| Crystal | Symmetry | Case | Method | Enthalpy of formation [eV per atom] |
|---|---|---|---|---|
| Ba2Sr2SnS5 | No. 1 | P1 order with 50% unlike pairs | PET-OMat-S (machine-learned potential) | -1.77 |